Simulation summary

LaNiN3 [#12], (100) surface plane, no spin | r2SCAN | E_vac − E_VBM 3.77 eV
ZnSi3C2N2 [Pmn21], (010) surface | r2SCAN | E_vac − E_VBM 4.38 eV
barium uranate (BaUO4) [#57], (102) surface plane | r2SCAN+rVV10 | E_vac − E_VBM 5.76 eV
α-LiAlO2 [R-3m], (10-14) surface | PBEsol | E_vac − E_VBM 5.99 eV
Ca2NiTeO6 [#14], (011) surface plane | r2SCAN | E_vac − E_VBM 5.13 eV
SiH2S [#38], (010) surface plane | r2SCAN+rVV10 | E_vac − E_VBM 6.24 eV
TlTeO4 [#166], (10-11) surface plane | r2SCAN+rVV10 | E_vac − E_VBM 6.13 eV
RbCu2PaS4 [#12], (001) surface plane | r2SCAN | E_vac − E_VBM 2.85 eV
ZnBeTe2 [#33], (010) surface plane | r2SCAN+rVV10 | E_vac − E_VBM 5.44 eV
Bi8PdO8Br12 [#12], (021) surface plane | r2SCAN+rVV10 | E_vac − E_VBM 6.06 eV
potassium strontium phosphate (KSrPO4) [#62], (210) surface plane | r2SCAN | E_vac − E_VBM 6.04 eV
pentavanadium octasulfide (V5S8) [#12], (11-1) surface plane | r2SCAN | E_vac − E_VBM 5.52 eV
Ba2MgCl6 [#147], (0001) surface plane | r2SCAN+rVV10 | E_vac − E_VBM 7.04 eV
LiCaBiMoO6 [#33], (110) surface plane | r2SCAN | E_vac − E_VBM 5.99 eV
lead hafnate (PbHfO3) [#14], (100) surface plane | r2SCAN | E_vac − E_VBM 4.90 eV
lutetium fluoride (LuF3) [#62], (010) surface plane | r2SCAN | E_vac − E_VBM 9.40 eV
Cr4Si2O9F2 [#150], (0001) surface plane | r2SCAN+U+rVV10 | E_vac − E_VBM 8.17 eV
AgPaO3 [#167], (01-12) surface plane | r2SCAN | E_vac − E_VBM 6.23 eV
layered perovskite strontium orthotitanate, (001) surface plane | r2SCAN | E_vac − E_VBM 4.18 eV
LuAuS2 [#166], (01-12) surface plane | r2SCAN | E_vac − E_VBM 5.91 eV
SrCaZn2O4 [#11], (101) surface plane | r2SCAN | E_vac − E_VBM 4.68 eV
Au4Hf3O8 [R-3m], (11-20) surface | r2SCAN | E_vac − E_VBM 5.61 eV
Ti2TaO5N [#109], (100) surface plane | r2SCAN | E_vac − E_VBM 6.67 eV
PdIn2I8 [#12], (110) surface plane | r2SCAN+rVV10 | E_vac − E_VBM 6.43 eV
BeZn2Si3As6 [Pna21], (010) surface | r2SCAN | E_vac − E_VBM 5.32 eV
Zn2Ga2O5 [#194], (10-10) surface plane | r2SCAN | E_vac − E_VBM 6.23 eV
ordered In0.5Al0.5Se [#62], (001) surface plane | r2SCAN+rVV10 | E_vac − E_VBM 4.75 eV
GaVO4 [Cmcm], (112) surface | r2SCAN | E_vac − E_VBM 8.11 eV
Cs4Zr5O12 [#164], (0001) surface plane | r2SCAN+rVV10 | E_vac − E_VBM 4.16 eV
Tl4MoO5 [#198], (100) surface plane | r2SCAN | E_vac − E_VBM 5.50 eV
Ra2P2S6 [#14], (110) surface plane | r2SCAN | E_vac − E_VBM 5.70 eV
GaRhO3 [#148], (0001) surface plane | r2SCAN | E_vac − E_VBM 5.31 eV